First-principles data

* ordered LaTe0.75S0.25 (space group R-3m), (11-20) facet, 6.5 Å film: DFT (PBEsol) calculated energy gap 0.00 eV